Simulation summary

Calculations on Ir/Ir(111), single adatom at a B-type step with alternating Ir and Sb edge atoms with transition-state theory on PBEsol with r2SCAN+rVV10's prefactor (remark: the same calculation in r2SCAN+rVV10 missed its lab check on barriers; the adatom is metastable, as it's lower once it enters or rearranges the surface; the added element's arrangement is assumed) yield a rate per path of hopping on the terrace (25 °C) of 5.4e+06 s⁻¹, a rate per path of hopping on the terrace (100 °C) of 7.2e+07 s⁻¹, a rate per path of hopping on the terrace (250 °C) of 1.4e+09 s⁻¹ and a rate per path of hopping on the terrace (400 °C) of 7.2e+09 s⁻¹.
Calculations on a single Rh adatom at an A step (with a square microfacet), with W in every second site of its edge, of Rh(111) with transition-state theory on r2SCAN+rVV10 with PBEsol's prefactor (remark: this method missed its lab check on barriers; the slab's magnetism may be an artefact; the added element's arrangement is assumed) yield a rate per path of hopping on the terrace (25 °C) of 2e+08 s⁻¹, a rate per path of hopping on the terrace (100 °C) of 1.3e+09 s⁻¹, a rate per path of hopping on the terrace (250 °C) of 1.1e+10 s⁻¹ and a rate per path of hopping on the terrace (400 °C) of 3.7e+10 s⁻¹.
Calculations on a single W adatom at a close-packed step of Cu(100) with transition-state theory on RPBE with r2SCAN+rVV10's prefactor (remark: the same calculation in r2SCAN+rVV10 missed its lab check on barriers; the adatom is metastable, as it's lower once it enters or rearranges the surface; functionals disagree on its spin; the prefactor is assumed, and may be tenfold off) yield a rate per path of hopping on the terrace (25 °C) of 94000 s⁻¹, a rate per path of hopping on the terrace (100 °C) of 2.9e+06 s⁻¹, a rate per path of hopping on the terrace (250 °C) of 1.4e+08 s⁻¹ and a rate per path of hopping on the terrace (400 °C) of 1.2e+09 s⁻¹.
With transition-state theory on PBEsol with r2SCAN+rVV10's prefactor, we obtain for a single Au atom adsorbed at a close-packed step of Mo(110) (remark: the same calculation in r2SCAN+rVV10 missed its lab check on barriers) a rate per path of hopping on the terrace (25 °C) of 1.3e+08 s⁻¹, a rate per path of hopping on the terrace (100 °C) of 7.6e+08 s⁻¹, a rate per path of hopping on the terrace (250 °C) of 5.5e+09 s⁻¹ and a rate per path of hopping on the terrace (400 °C) of 1.6e+10 s⁻¹.
Calculations on a single Co adatom at an A step (with a square microfacet) of Co(0001) with transition-state theory on RPBE (remark: the same calculation in r2SCAN+rVV10 missed its lab check on barriers) yield a rate per path of hopping on the terrace (25 °C) of 2.8e+10 s⁻¹ and a rate per path of hopping on the terrace (100 °C) of 6.9e+10 s⁻¹.
With transition-state theory on r2SCAN+rVV10 with PBEsol's prefactor, we obtain for Ru/Ru(0001), single adatom at an A-type step (remark: this method missed its lab check on barriers; the program warned about an electronic state; the slab's magnetism may be an artefact) a rate per path of hopping on the terrace (25 °C) of 15000 s⁻¹, a rate per path of hopping on the terrace (100 °C) of 700000 s⁻¹, a rate per path of hopping on the terrace (250 °C) of 5.8e+07 s⁻¹ and a rate per path of hopping on the terrace (400 °C) of 6.8e+08 s⁻¹.
With transition-state theory on RPBE with r2SCAN+rVV10's prefactor, we obtain for a single Mo atom adsorbed at a close-packed step of W(110) (remark: the same calculation in r2SCAN+rVV10 missed its lab check on barriers) a rate per path of hopping on the terrace (25 °C) of 0.037 s⁻¹, a rate per path of hopping on the terrace (100 °C) of 21 s⁻¹, a rate per path of hopping on the terrace (250 °C) of 29000 s⁻¹ and a rate per path of hopping on the terrace (400 °C) of 1.6e+06 s⁻¹.
Calculations on a single W atom adsorbed at a close-packed step of Ag(100) with transition-state theory on RPBE with r2SCAN+rVV10's prefactor (remark: the same calculation in r2SCAN+rVV10 missed its lab check on barriers; the adatom is metastable, as it's lower once it enters or rearranges the surface; the prefactor is assumed, and may be tenfold off) yield a rate per path of hopping on the terrace (25 °C) of 8.2e+06 s⁻¹, a rate per path of hopping on the terrace (100 °C) of 1e+08 s⁻¹, a rate per path of hopping on the terrace (250 °C) of 1.8e+09 s⁻¹ and a rate per path of hopping on the terrace (400 °C) of 8.7e+09 s⁻¹.